Relaxed structures from a DFT study of an adlayer of Me-amd on Al-terminated NiAl(100)

They can include metastable forms and reference structures, such as a clean host or a free molecule. Learned potentials proposed many of the starting structures, and made any amorphous part.

A slab (Al72C28H63N14Ni54), relaxed in rev-vdW-DF2 with the first 72 atoms held:
231
Lattice="12.2214 0 0 0 12.2214 0 0 0 27.5" pbc="T T F"
Al 2.037 0 6
Al 6.111 0 6
Al 10.184 0 6
Al 0 2.037 6
Al 4.074 2.037 6
Al 8.148 2.037 6
Al 2.037 4.074 6
Al 6.111 4.074 6
Al 10.184 4.074 6
Al 0 6.111 6
Al 4.074 6.111 6
Al 8.148 6.111 6
Al 2.037 8.148 6
Al 6.111 8.148 6
Al 10.184 8.148 6
Al 0 10.184 6
Al 4.074 10.184 6
Al 8.148 10.184 6
Ni 0 0 7.44
Ni 4.074 0 7.44
Ni 8.148 0 7.44
Ni 2.037 2.037 7.44
Ni 6.111 2.037 7.44
Ni 10.184 2.037 7.44
Ni 0 4.074 7.44
Ni 4.074 4.074 7.44
Ni 8.148 4.074 7.44
Ni 2.037 6.111 7.44
Ni 6.111 6.111 7.44
Ni 10.184 6.111 7.44
Ni 0 8.148 7.44
Ni 4.074 8.148 7.44
Ni 8.148 8.148 7.44
Ni 2.037 10.184 7.44
Ni 6.111 10.184 7.44
Ni 10.184 10.184 7.44
Al 2.037 0 8.881
Al 6.111 0 8.881
Al 10.184 0 8.881
Al 0 2.037 8.881
Al 4.074 2.037 8.881
Al 8.148 2.037 8.881
Al 2.037 4.074 8.881
Al 6.111 4.074 8.881
Al 10.184 4.074 8.881
Al 0 6.111 8.881
Al 4.074 6.111 8.881
Al 8.148 6.111 8.881
Al 2.037 8.148 8.881
Al 6.111 8.148 8.881
Al 10.184 8.148 8.881
Al 0 10.184 8.881
Al 4.074 10.184 8.881
Al 8.148 10.184 8.881
Ni 0 0 10.321
Ni 4.074 0 10.321
Ni 8.148 0 10.321
Ni 2.037 2.037 10.321
Ni 6.111 2.037 10.321
Ni 10.184 2.037 10.321
Ni 0 4.074 10.321
Ni 4.074 4.074 10.321
Ni 8.148 4.074 10.321
Ni 2.037 6.111 10.321
Ni 6.111 6.111 10.321
Ni 10.184 6.111 10.321
Ni 0 8.148 10.321
Ni 4.074 8.148 10.321
Ni 8.148 8.148 10.321
Ni 2.037 10.184 10.321
Ni 6.111 10.184 10.321
Ni 10.184 10.184 10.321
Al 6.105 4.05 11.747
Al 1.99 4.051 11.72
Al 4.049 6.133 11.691
Al 8.137 6.098 11.702
Al 12.198 6.082 11.715
Al 10.198 8.125 11.719
Al 2.043 8.179 11.715
Al 6.136 8.172 11.695
Al 2.069 0.002 11.763
Al 6.142 0.032 11.822
Al 10.183 0.003 11.792
Al 4.077 2.024 11.775
Al 8.132 1.992 11.845
Al 12.172 2.028 11.79
Al 10.137 4.024 11.794
Al 0.045 10.201 11.751
Al 4.124 10.229 11.775
Al 8.165 10.234 11.781
Ni 2.04 6.075 13.11
Ni 5.986 6.101 13.114
Ni 1.98 2.062 13.213
Ni 4.035 4.116 13.171
Ni 10.165 6.047 13.232
Ni 4.121 8.219 13.222
Ni 8.286 8.226 13.2
Ni 12.163 8.182 13.178
Ni 10.259 10.108 13.239
Ni 0.042 12.213 13.232
Ni 8.05 4.002 13.319
Ni 6.161 10.194 13.295
Ni 2.252 10.25 13.345
Ni 4.108 0.042 13.364
Ni 6.017 2.148 13.385
Ni 12.059 3.969 13.356
Ni 10.114 1.964 13.481
Ni 8.303 12.18 13.458
Al 8.088 6.162 14.323
Al 6.205 8.089 14.343
Al 0.018 6.127 14.374
Al 2.034 8.119 14.361
Al 1.952 4.081 14.483
Al 3.956 6.12 14.51
Al 6.177 0.03 14.577
Al 2.023 0.078 14.569
Al 3.969 2.197 14.644
Al 0.172 10.139 14.572
Al 10.378 12.044 14.649
Al 10.026 4.03 14.689
Al 6.019 4.258 14.662
Al 10.239 8.09 14.651
Al 8.219 10.11 14.703
Al 8.027 2.024 14.83
Al 12.189 1.965 14.797
Al 4.249 10.187 14.847
H 4.894 7.721 16.052
H 6.466 8.616 16.255
N 1.927 4.027 16.403
H 7.99 5.277 16.368
H 4.112 12.116 16.353
N 2.085 0.374 16.455
N 5.94 5.087 16.486
H 10.725 5.79 16.524
N 3.836 6.023 16.477
H 2.008 7 16.469
N 0.298 10.19 16.513
N 10.662 11.53 16.511
N 3.812 2.734 16.554
N 9.611 4.083 16.626
H 0.629 5.648 16.579
N 10.15 8.202 16.616
H 2.272 9.523 16.564
H 5.504 1.61 16.74
H 12.108 4.069 16.689
C 5.435 8.439 16.677
N 8.321 9.655 16.672
H 8.688 12.057 16.709
H 12.096 7.515 16.782
N 0.202 1.658 16.85
N 8.073 2.351 16.863
N 4.721 9.678 16.854
C 0.772 4.633 16.99
C 7.18 5.595 17.032
H 6.697 10.902 16.996
H 7.199 6.698 17.079
C 3.286 12.144 17.079
H 9.825 1.055 17.215
C 2.844 3.433 17.154
C 4.886 5.607 17.157
C 2.807 6.758 17.186
C 1.414 9.625 17.24
C 11.575 10.85 17.187
C 9.638 12.206 17.233
C 1.229 0.933 17.298
C 4.96 2.357 17.328
C 10.178 5.229 17.285
C 9.155 8.804 17.276
H 6.979 0.646 17.358
C 8.814 3.321 17.392
H 10.833 2.799 17.492
H 5.636 3.211 17.476
C 11.27 7.785 17.453
H 3.155 11.15 17.492
H 3.21 7.684 17.616
H 5.621 7.932 17.629
C 7.391 10.292 17.584
H 9.41 5.907 17.686
H 1.221 8.633 17.665
H 3.587 0.587 17.88
C 7.477 1.473 17.87
C 11.622 2.21 17.932
H 7.416 5.218 18.039
H 2.345 6.199 18.011
H 0.8 4.726 18.085
H 10.863 4.963 18.106
H 11.077 6.937 18.117
H 11.599 8.595 18.099
H 6.806 9.562 18.149
H 1.734 10.253 18.078
C 4.538 9.903 18.239
H 5.391 11.928 18.247
H 4.731 1.906 18.306
H 7.893 10.926 18.329
H 9.526 11.865 18.268
H 6.753 1.987 18.51
H 8.223 1.056 18.558
H 11.163 1.439 18.569
H 12.198 2.867 18.605
C 2.79 3.604 18.661
C 5.025 5.801 18.659
C 8.906 8.462 18.738
C 11.491 10.787 18.704
C 1.482 0.717 18.79
H 7.919 7.975 18.821
C 8.805 3.5 18.902
H 2.851 4.66 18.941
H 5.831 6.507 18.904
C 5.01 11.173 18.933
N 4.129 8.925 18.992
H 10.587 10.249 19.012
H 1.707 11.884 18.985
H 2.358 1.273 19.139
H 1.84 3.238 19.064
H 5.289 4.842 19.133
H 4.124 6.209 19.12
H 9.653 7.775 19.142
H 0.123 10.268 19.149
H 3.598 3.086 19.181
H 9.291 4.419 19.233
H 11.428 11.78 19.159
H 7.781 3.496 19.299
H 0.647 1.007 19.427
H 9.328 2.655 19.382
H 8.858 9.343 19.394
H 5.825 10.898 19.624
H 4.221 11.616 19.561
C 4.096 9.071 20.429
H 3.442 9.899 20.769
H 3.709 8.143 20.878
H 5.097 9.259 20.873

A slab (Al72C28H63N14Ni54), relaxed in rev-vdW-DF2 with the first 72 atoms held:
231
Lattice="12.2214 0 0 0 12.2214 0 0 0 27.5" pbc="T T F"
Al 2.037 0 6
Al 6.111 0 6
Al 10.184 0 6
Al 0 2.037 6
Al 4.074 2.037 6
Al 8.148 2.037 6
Al 2.037 4.074 6
Al 6.111 4.074 6
Al 10.184 4.074 6
Al 0 6.111 6
Al 4.074 6.111 6
Al 8.148 6.111 6
Al 2.037 8.148 6
Al 6.111 8.148 6
Al 10.184 8.148 6
Al 0 10.184 6
Al 4.074 10.184 6
Al 8.148 10.184 6
Ni 0 0 7.44
Ni 4.074 0 7.44
Ni 8.148 0 7.44
Ni 2.037 2.037 7.44
Ni 6.111 2.037 7.44
Ni 10.184 2.037 7.44
Ni 0 4.074 7.44
Ni 4.074 4.074 7.44
Ni 8.148 4.074 7.44
Ni 2.037 6.111 7.44
Ni 6.111 6.111 7.44
Ni 10.184 6.111 7.44
Ni 0 8.148 7.44
Ni 4.074 8.148 7.44
Ni 8.148 8.148 7.44
Ni 2.037 10.184 7.44
Ni 6.111 10.184 7.44
Ni 10.184 10.184 7.44
Al 2.037 0 8.881
Al 6.111 0 8.881
Al 10.184 0 8.881
Al 0 2.037 8.881
Al 4.074 2.037 8.881
Al 8.148 2.037 8.881
Al 2.037 4.074 8.881
Al 6.111 4.074 8.881
Al 10.184 4.074 8.881
Al 0 6.111 8.881
Al 4.074 6.111 8.881
Al 8.148 6.111 8.881
Al 2.037 8.148 8.881
Al 6.111 8.148 8.881
Al 10.184 8.148 8.881
Al 0 10.184 8.881
Al 4.074 10.184 8.881
Al 8.148 10.184 8.881
Ni 0 0 10.321
Ni 4.074 0 10.321
Ni 8.148 0 10.321
Ni 2.037 2.037 10.321
Ni 6.111 2.037 10.321
Ni 10.184 2.037 10.321
Ni 0 4.074 10.321
Ni 4.074 4.074 10.321
Ni 8.148 4.074 10.321
Ni 2.037 6.111 10.321
Ni 6.111 6.111 10.321
Ni 10.184 6.111 10.321
Ni 0 8.148 10.321
Ni 4.074 8.148 10.321
Ni 8.148 8.148 10.321
Ni 2.037 10.184 10.321
Ni 6.111 10.184 10.321
Ni 10.184 10.184 10.321
Al 6.119 4.057 11.735
Al 4.036 6.12 11.688
Al 8.149 6.129 11.731
Al 12.193 6.074 11.739
Al 2.01 8.168 11.71
Al 6.147 8.179 11.699
Al 0.015 10.167 11.723
Al 2.058 0.007 11.767
Al 6.134 0.028 11.795
Al 4.091 2.024 11.773
Al 8.155 2.035 11.804
Al 12.214 2.008 11.779
Al 1.999 4.045 11.752
Al 10.179 4.056 11.801
Al 10.144 8.131 11.754
Al 4.114 10.227 11.761
Al 8.146 10.205 11.801
Al 10.204 12.209 11.782
Ni 6.008 6.093 13.077
Ni 4.054 4.098 13.187
Ni 2.025 6.067 13.163
Ni 4.091 8.202 13.162
Ni 4.08 0.021 13.332
Ni 8.262 0.024 13.32
Ni 2.062 2.037 13.262
Ni 6.09 2.161 13.336
Ni 12.169 3.905 13.347
Ni 8.127 4.095 13.303
Ni 10.153 6.114 13.288
Ni 12.031 8.048 13.252
Ni 10.201 10.109 13.27
Ni 6.099 10.198 13.318
Ni 2.233 10.295 13.315
Ni 0.047 12.174 13.258
Ni 10.207 1.997 13.387
Ni 8.334 8.338 13.475
Al 6.173 8.087 14.329
Al 1.988 8.157 14.331
Al 0.01 6.005 14.443
Al 8.088 6.199 14.394
Al 0.124 10.096 14.358
Al 6.126 0.058 14.517
Al 3.999 6.145 14.458
Al 4.088 2.158 14.649
Al 2.01 4.039 14.612
Al 6.058 4.277 14.639
Al 10.276 12.089 14.649
Al 2.123 0.06 14.687
Al 0.039 1.894 14.723
Al 8.135 2.061 14.685
Al 10.132 4.063 14.686
Al 4.107 10.07 14.813
Al 8.106 10.332 14.778
Al 10.208 8.087 14.964
H 5.403 7.624 16.13
H 0.334 11.265 16.22
H 0.427 8.257 16.27
H 6.476 9.072 16.284
H 8.039 5.115 16.446
N 3.885 6.073 16.385
N 4.138 2.702 16.544
N 5.972 5.124 16.462
H 1.834 6.184 16.468
N 10.46 11.277 16.453
N 2.237 0.407 16.624
N 8.304 2.271 16.637
N 2.104 3.797 16.555
N 9.797 4.037 16.63
N 0.183 1.468 16.667
H 5.786 1.51 16.697
H 0.082 4.123 16.707
C 5.588 8.567 16.695
N 4.401 9.39 16.7
H 4.258 12.08 16.709
H 7.357 0.464 16.844
H 10.374 1.651 16.835
H 10.909 5.755 16.764
H 2.641 7.722 16.769
N 8.266 10.641 16.752
N 10.669 8.013 16.947
C 11.785 10.926 16.926
C 2.697 6.64 16.96
C 7.231 5.481 17.087
C 4.92 5.667 17.104
H 0.147 6.726 17.092
C 12.102 7.796 17.102
H 11.871 9.851 17.061
C 3.165 3.322 17.211
H 7.369 6.57 17.204
H 6.222 10.837 17.23
C 1.242 0.962 17.311
C 5.324 2.319 17.269
H 6.046 3.145 17.333
C 8.987 3.211 17.289
C 9.474 10.869 17.259
C 3.426 0.078 17.392
C 0.954 4.131 17.366
C 10.334 5.11 17.427
C 7.868 1.185 17.482
C 11.237 1.651 17.495
H 5.902 8.207 17.675
C 7.181 10.636 17.729
H 1.017 5.12 17.847
H 8.733 0.691 17.939
H 9.529 5.712 17.863
C 3.71 9.4 17.894
N 2.412 9.534 17.922
H 12.04 11.384 17.883
H 3.724 0.905 18.033
H 2.602 6.501 18.048
H 0.296 8.23 18.014
H 3.249 11.434 18.023
H 11.269 2.59 18.067
H 7.375 5.028 18.083
C 9.985 7.824 18.125
H 11.1 0.838 18.218
H 0.784 3.405 18.167
H 10.983 4.758 18.245
N 8.689 7.961 18.218
H 7.15 9.665 18.226
H 7.195 1.484 18.297
H 5.135 1.936 18.282
H 7.306 11.404 18.505
C 5.041 5.927 18.589
C 3.236 3.488 18.715
C 9.745 10.749 18.749
C 1.22 0.91 18.832
C 8.874 3.249 18.803
H 5.685 6.791 18.782
H 10.644 10.151 18.929
H 2.704 4.39 19.038
H 7.821 3.184 19.114
H 4.265 3.554 19.069
H 5.521 5.08 19.096
H 4.08 6.125 19.069
H 11.657 6.794 19.149
H 5.55 9.326 19.122
H 0.716 9.836 19.111
H 0.601 0.07 19.183
H 2.777 2.644 19.241
H 9.302 4.15 19.246
C 4.465 9.359 19.214
C 1.792 9.643 19.226
H 9.931 11.745 19.189
H 2.211 0.749 19.26
H 0.783 1.815 19.273
H 9.383 2.379 19.25
H 8.923 10.284 19.292
C 10.783 7.414 19.371
C 8.092 7.749 19.521
H 7.03 8.031 19.493
H 1.89 8.719 19.834
H 4.225 10.281 19.771
H 8.115 6.689 19.857
H 11.143 8.296 19.927
H 4.136 8.523 19.851
H 2.194 10.467 19.852
H 10.149 6.844 20.06
H 8.544 8.348 20.338

A slab (Al72C32H72N16Ni54), relaxed in rev-vdW-DF2 with the first 72 atoms held:
246
Lattice="12.2214 0 0 0 12.2214 0 0 0 27.5" pbc="T T F"
Al 2.037 0 6
Al 6.111 0 6
Al 10.184 0 6
Al 0 2.037 6
Al 4.074 2.037 6
Al 8.148 2.037 6
Al 2.037 4.074 6
Al 6.111 4.074 6
Al 10.184 4.074 6
Al 0 6.111 6
Al 4.074 6.111 6
Al 8.148 6.111 6
Al 2.037 8.148 6
Al 6.111 8.148 6
Al 10.184 8.148 6
Al 0 10.184 6
Al 4.074 10.184 6
Al 8.148 10.184 6
Ni 0 0 7.44
Ni 4.074 0 7.44
Ni 8.148 0 7.44
Ni 2.037 2.037 7.44
Ni 6.111 2.037 7.44
Ni 10.184 2.037 7.44
Ni 0 4.074 7.44
Ni 4.074 4.074 7.44
Ni 8.148 4.074 7.44
Ni 2.037 6.111 7.44
Ni 6.111 6.111 7.44
Ni 10.184 6.111 7.44
Ni 0 8.148 7.44
Ni 4.074 8.148 7.44
Ni 8.148 8.148 7.44
Ni 2.037 10.184 7.44
Ni 6.111 10.184 7.44
Ni 10.184 10.184 7.44
Al 2.037 0 8.881
Al 6.111 0 8.881
Al 10.184 0 8.881
Al 0 2.037 8.881
Al 4.074 2.037 8.881
Al 8.148 2.037 8.881
Al 2.037 4.074 8.881
Al 6.111 4.074 8.881
Al 10.184 4.074 8.881
Al 0 6.111 8.881
Al 4.074 6.111 8.881
Al 8.148 6.111 8.881
Al 2.037 8.148 8.881
Al 6.111 8.148 8.881
Al 10.184 8.148 8.881
Al 0 10.184 8.881
Al 4.074 10.184 8.881
Al 8.148 10.184 8.881
Ni 0 0 10.321
Ni 4.074 0 10.321
Ni 8.148 0 10.321
Ni 2.037 2.037 10.321
Ni 6.111 2.037 10.321
Ni 10.184 2.037 10.321
Ni 0 4.074 10.321
Ni 4.074 4.074 10.321
Ni 8.148 4.074 10.321
Ni 2.037 6.111 10.321
Ni 6.111 6.111 10.321
Ni 10.184 6.111 10.321
Ni 0 8.148 10.321
Ni 4.074 8.148 10.321
Ni 8.148 8.148 10.321
Ni 2.037 10.184 10.321
Ni 6.111 10.184 10.321
Ni 10.184 10.184 10.321
Al 10.179 0.02 11.743
Al 0.003 2.022 11.747
Al 4.126 2.024 11.744
Al 2.03 4.074 11.746
Al 6.137 4.059 11.739
Al 10.157 4.072 11.738
Al 0.009 6.117 11.698
Al 10.155 8.13 11.734
Al 6.071 8.151 11.747
Al 0.026 10.209 11.75
Al 8.136 10.21 11.722
Al 8.155 2.064 11.779
Al 4.066 6.118 11.763
Al 8.135 6.083 11.756
Al 2.028 8.17 11.78
Al 4.051 10.172 11.776
Al 2.061 12.193 11.764
Al 6.144 12.213 11.803
Ni 12.115 4.1 13.13
Ni 2.136 1.959 13.163
Ni 4.088 4.062 13.208
Ni 6.086 6.146 13.21
Ni 10.157 6.089 13.225
Ni 8.08 8.134 13.187
Ni 12.156 8.167 13.184
Ni 6.008 10.117 13.248
Ni 10.22 10.122 13.179
Ni 6.198 1.995 13.338
Ni 10.149 2.115 13.311
Ni 2.102 6.192 13.289
Ni 0.14 12.22 13.319
Ni 4.101 12.181 13.287
Ni 8.162 0.254 13.412
Ni 8.288 4.042 13.385
Ni 3.979 8.143 13.367
Ni 2.076 10.209 13.369
Al 0.098 2.096 14.448
Al 1.982 4.045 14.448
Al 6.16 4.104 14.412
Al 0.012 6.121 14.363
Al 8.14 10.249 14.358
Al 10.246 12.196 14.383
Al 4.109 2.041 14.518
Al 0.008 10.159 14.546
Al 8.147 6.135 14.568
Al 6.051 8.096 14.616
Al 10.072 8.185 14.618
Al 4.081 6.031 14.679
Al 1.886 8.149 14.71
Al 4.066 10.198 14.712
Al 6.141 12.131 14.671
Al 2.119 0.095 14.809
Al 10.309 4.072 14.807
Al 8.186 2.178 14.995
H 11.116 6.435 16.077
H 9.901 0.509 16.319
H 0.431 5.452 16.338
N 4.112 2.049 16.405
H 10.826 2.001 16.365
N 8.399 6.207 16.465
N 5.883 7.791 16.532
N 9.665 8.142 16.524
N 0.035 10.062 16.452
H 5.621 3.513 16.638
N 10.807 4.419 16.645
N 4.402 5.997 16.619
N 1.205 8.081 16.601
H 7.222 9.371 16.616
N 4.256 10.403 16.639
H 10.597 11.251 16.6
N 6.14 11.747 16.576
H 12.102 12.136 16.645
H 6.161 1.842 16.721
C 11.584 5.623 16.667
H 9.34 10.182 16.736
N 2.357 0.572 16.791
H 6.78 4.958 16.824
H 3.384 8.577 16.838
H 8.163 12.167 16.76
C 10.049 1.442 16.921
H 3.267 4.26 16.881
H 2.034 6.222 16.873
N 8.805 2.133 17.016
C 5.339 2.512 17
H 0.742 2.947 16.974
H 8.38 4.194 17.013
C 11.604 11.227 17.012
C 3.235 1.477 17.229
C 7.808 5.105 17.186
C 5.215 6.873 17.23
C 9.098 7.086 17.152
C 0.528 9.078 17.203
C 6.702 8.693 17.303
C 5.159 11.156 17.26
C 9.612 9.329 17.372
C 7.318 11.938 17.407
C 3.821 4.984 17.494
C 1.736 7.068 17.49
C 3.604 9.426 17.481
H 1.495 11.076 17.551
H 11.657 6.067 17.671
H 10.48 1.107 17.867
C 11.19 3.815 17.89
H 7.438 8.154 17.891
H 10.51 9.548 17.934
H 2.677 9.776 17.936
C 1.803 12.041 17.921
C 0.311 3.133 17.97
H 4.604 4.457 18.046
H 2.619 7.41 18.05
H 6.118 9.294 18
H 7.568 11.034 17.98
H 7.175 0.53 18.121
H 5.306 2.548 18.085
H 8.834 9.267 18.132
H 11.512 11.271 18.109
H 3.133 5.393 18.249
H 1.016 6.723 18.241
H 7.769 5.274 18.262
H 4.258 9.079 18.292
H 0.949 0.289 18.426
C 8.36 2.216 18.353
H 0.232 2.182 18.518
H 1.013 3.771 18.537
C 9.288 6.936 18.646
C 3.218 1.892 18.695
N 7.358 2.97 18.663
C 5.343 6.789 18.738
C 0.391 9.069 18.708
H 2.563 11.857 18.688
H 3.505 2.941 18.799
H 9.682 5.921 18.844
C 5.155 11.288 18.775
N 10.514 4.098 18.94
H 5.815 5.839 19.027
H 9.975 7.692 19.039
H 11.916 8.275 19.022
H 5.446 0.088 19.05
H 9.152 0.291 19.106
H 2.218 1.777 19.118
H 0.032 10.014 19.148
H 4.35 6.804 19.212
H 8.353 7.02 19.223
H 5.933 7.598 19.171
H 1.355 8.832 19.182
H 4.174 11.068 19.205
H 3.896 1.305 19.329
H 5.888 10.637 19.278
C 9.025 1.345 19.404
H 10.028 1.674 19.695
C 6.912 3.092 20.031
H 6.05 3.782 20.069
H 8.058 9.556 20.06
N 9.849 10.619 20.193
H 8.422 1.335 20.32
H 11.6 2.835 20.332
C 11.061 3.795 20.252
N 11.826 11.775 20.41
H 6.57 2.14 20.49
H 11.773 4.593 20.54
H 1.518 0.34 20.698
H 7.686 3.509 20.704
C 8.617 10.174 20.789
H 10.251 3.797 20.995
C 10.708 11.29 20.963
H 7.926 11.003 21.083
C 0.604 0.131 21.28
H 0.31 1.1 21.745
H 8.734 9.542 21.697
H 0.919 11.693 22.117
C 10.383 11.509 22.438
H 9.373 11.937 22.545
H 11.087 12.178 22.943
H 10.373 10.552 22.985

A slab (Al72C32H72N16Ni54), relaxed in rev-vdW-DF2 with the first 72 atoms held:
246
Lattice="12.2214 0 0 0 12.2214 0 0 0 27.5" pbc="T T F"
Al 2.037 0 6
Al 6.111 0 6
Al 10.184 0 6
Al 0 2.037 6
Al 4.074 2.037 6
Al 8.148 2.037 6
Al 2.037 4.074 6
Al 6.111 4.074 6
Al 10.184 4.074 6
Al 0 6.111 6
Al 4.074 6.111 6
Al 8.148 6.111 6
Al 2.037 8.148 6
Al 6.111 8.148 6
Al 10.184 8.148 6
Al 0 10.184 6
Al 4.074 10.184 6
Al 8.148 10.184 6
Ni 0 0 7.44
Ni 4.074 0 7.44
Ni 8.148 0 7.44
Ni 2.037 2.037 7.44
Ni 6.111 2.037 7.44
Ni 10.184 2.037 7.44
Ni 0 4.074 7.44
Ni 4.074 4.074 7.44
Ni 8.148 4.074 7.44
Ni 2.037 6.111 7.44
Ni 6.111 6.111 7.44
Ni 10.184 6.111 7.44
Ni 0 8.148 7.44
Ni 4.074 8.148 7.44
Ni 8.148 8.148 7.44
Ni 2.037 10.184 7.44
Ni 6.111 10.184 7.44
Ni 10.184 10.184 7.44
Al 2.037 0 8.881
Al 6.111 0 8.881
Al 10.184 0 8.881
Al 0 2.037 8.881
Al 4.074 2.037 8.881
Al 8.148 2.037 8.881
Al 2.037 4.074 8.881
Al 6.111 4.074 8.881
Al 10.184 4.074 8.881
Al 0 6.111 8.881
Al 4.074 6.111 8.881
Al 8.148 6.111 8.881
Al 2.037 8.148 8.881
Al 6.111 8.148 8.881
Al 10.184 8.148 8.881
Al 0 10.184 8.881
Al 4.074 10.184 8.881
Al 8.148 10.184 8.881
Ni 0 0 10.321
Ni 4.074 0 10.321
Ni 8.148 0 10.321
Ni 2.037 2.037 10.321
Ni 6.111 2.037 10.321
Ni 10.184 2.037 10.321
Ni 0 4.074 10.321
Ni 4.074 4.074 10.321
Ni 8.148 4.074 10.321
Ni 2.037 6.111 10.321
Ni 6.111 6.111 10.321
Ni 10.184 6.111 10.321
Ni 0 8.148 10.321
Ni 4.074 8.148 10.321
Ni 8.148 8.148 10.321
Ni 2.037 10.184 10.321
Ni 6.111 10.184 10.321
Ni 10.184 10.184 10.321
Al 2.015 0.019 11.705
Al 4.071 2.042 11.676
Al 8.204 2.05 11.712
Al 2.078 4.072 11.708
Al 0.002 6.108 11.691
Al 8.126 6.13 11.705
Al 2.093 8.16 11.712
Al 10.181 8.153 11.676
Al 8.188 10.183 11.708
Al 6.112 12.219 11.691
Al 12.136 2.019 11.823
Al 10.191 4.036 11.753
Al 6.039 4.088 11.833
Al 6.026 8.13 11.823
Al 4.08 10.147 11.753
Al 12.15 10.198 11.833
Al 4.083 6.103 12.053
Al 10.194 12.214 12.053
Ni 4.072 0 13.09
Ni 10.183 6.11 13.09
Ni 8.037 0.021 13.161
Ni 1.974 2.033 13.2
Ni 6.2 2.009 13.17
Ni 0.046 4.095 13.176
Ni 8.153 4.173 13.183
Ni 1.926 6.131 13.161
Ni 0.089 8.12 13.17
Ni 8.085 8.144 13.2
Ni 6.156 10.205 13.176
Ni 2.042 10.284 13.183
Ni 0.122 -0.001 13.283
Ni 6.233 6.11 13.283
Al 4.174 2.555 14.226
Al 10.285 8.666 14.226
Al 8.229 2.086 14.376
Al 2.096 4.126 14.372
Al 2.118 8.196 14.376
Al 8.207 10.237 14.372
Al 5.964 0.016 14.474
Al 2.219 0.073 14.513
Al 12.075 6.127 14.474
Al 8.33 6.185 14.513
Ni 10.207 1.055 14.582
Al 10.268 3.831 14.564
Ni 4.096 7.166 14.582
Al 4.157 9.941 14.565
Ni 4.182 4.95 14.703
Ni 10.293 11.06 14.703
Al 0.062 1.95 14.806
Al 6.347 4.176 14.791
Al 6.173 8.06 14.806
Al 0.236 10.286 14.791
H 0.786 4.193 16.029
H 6.896 10.304 16.029
H 3.451 1.822 16.31
H 9.562 7.934 16.31
N 2.252 0.12 16.414
H 7.127 1.548 16.406
N 11.921 6.04 16.361
N 8.364 6.232 16.414
H 1.017 7.658 16.405
N 5.81 12.151 16.361
H 2.265 3.283 16.482
N 10.467 4.238 16.548
H 8.375 9.394 16.482
N 4.356 10.348 16.548
N 6.955 4.409 16.66
N 0.843 10.519 16.66
N 0.412 2.311 16.82
C 1.224 3.503 16.772
N 6.522 8.421 16.82
C 7.335 9.615 16.772
H 10.072 2.236 16.864
Al 4.185 6.021 16.855
H 3.961 8.346 16.864
Al 10.295 12.132 16.856
C 6.844 0.687 17.029
C 0.734 6.796 17.028
C 3.057 1.124 17.067
H 5.592 2.902 17.092
C 11.238 5.157 17.118
C 9.169 7.236 17.067
H 11.702 9.011 17.093
C 5.127 11.268 17.118
H 7.751 0.082 17.168
C 7.756 5.337 17.189
H 1.641 6.192 17.166
C 1.645 11.447 17.19
C 9.832 3.199 17.339
H 8.745 3.26 17.286
C 3.722 9.31 17.339
H 2.634 9.371 17.287
H 3.924 0.726 17.584
C 6.295 3.554 17.624
H 10.036 6.838 17.584
C 0.183 9.663 17.624
H 1.304 4.099 17.679
H 7.414 10.21 17.679
H 2.474 1.699 17.788
H 8.586 7.81 17.788
H 3.836 3.364 17.873
H 9.945 9.477 17.874
H 6.537 1.077 17.999
C 0.085 1.815 18.014
H 0.429 7.186 17.999
C 6.196 7.926 18.014
N 11.626 0.66 18.193
H 7.004 2.928 18.186
N 5.516 6.771 18.193
H 0.893 9.037 18.186
H 5.732 4.15 18.342
H 11.842 10.259 18.343
H 10.133 3.147 18.389
H 4.022 9.257 18.389
N 3.192 5.236 18.48
N 9.302 11.348 18.481
C 11.413 5.3 18.627
C 5.302 11.411 18.627
C 8.081 5.346 18.66
C 1.969 11.456 18.661
C 3.481 3.846 18.785
H 9.064 4.897 18.811
C 9.59 9.958 18.786
H 2.953 11.007 18.812
H 0.253 5.327 18.893
H 6.363 11.439 18.893
H 4.894 0.149 18.982
H 11.005 6.259 18.982
H 2.028 0.253 19.053
H 2.618 3.278 19.134
H 8.139 6.365 19.053
H 8.727 9.39 19.135
H 0.773 3.556 19.159
H 10.933 4.509 19.202
H 6.883 9.667 19.159
H 4.822 10.62 19.202
N 8.621 1.169 19.314
C 0.43 2.542 19.304
H 7.372 4.782 19.263
N 2.511 7.277 19.313
C 6.54 8.653 19.304
H 1.261 10.891 19.263
C 2.655 5.991 19.487
C 8.764 12.104 19.488
C 11.538 0.252 19.607
H 4.263 3.706 19.564
C 5.428 6.363 19.607
H 10.372 9.818 19.565
H 5.147 5.314 19.688
H 11.257 11.425 19.688
H 1.203 2.011 19.879
H 7.313 8.122 19.879
H 11.764 2.584 19.951
H 5.652 8.694 19.951
H 0.272 0.348 20.132
H 6.383 6.459 20.132
H 10.795 0.84 20.166
H 8.236 3.024 20.184
H 4.685 6.951 20.166
H 2.124 9.132 20.183
C 8.117 1.956 20.417
C 2.007 8.064 20.417
H 7.035 1.793 20.621
H 0.925 7.9 20.62
H 2.278 4.255 20.809
C 2.3 5.348 20.819
H 8.385 10.368 20.809
C 8.409 11.461 20.82
H 1.323 5.71 21.175
H 7.433 11.823 21.176
H 8.645 1.777 21.378
H 2.535 7.886 21.377
H 3.042 5.655 21.578
H 9.151 11.766 21.578
